DFT results

The Sn_Al defect (site 1 of 2) in GaAl2Sb3 [P3m1] (substituted fraction x = 1/8) was studied in r2SCAN, where its energy of substitution equals 1.22 eV.

The Ga_W defect in tungstenite (WS2) [P63/mmc] (doped at 1 in 8, biaxially strained by +4.5% in the (0001) plane) was studied in PET-OMat-S (machine-learned potential) (remark: doubtful: it includes the strain energy of another functional's geometry), where its energy of substitution equals 3.58 eV.

Within r2SCAN, the Sb_Pd defect in Li2CdPd [Fm-3m] (substituted fraction x = 1/8) is found to have an energy of substitution of -0.24 eV.

Within SCAN, the Cd_Na defect in NaCrO2 [C2/m] (substituted fraction x = 1/8) (remark: doubtful: it includes the strain energy of another functional's geometry) is found to have an energy of substitution of 4.02 eV.